formula & symmetry & functional & remark & enthalpy of mixing ΔH_mix from the C222 end members BaV₂O₆ and PbV₂O₆ [meV/atom] \\
\hline
Ba2PbV6O18 & C222 & MS2 & doubtful: it includes the strain energy of another functional's geometry & 4.336 \\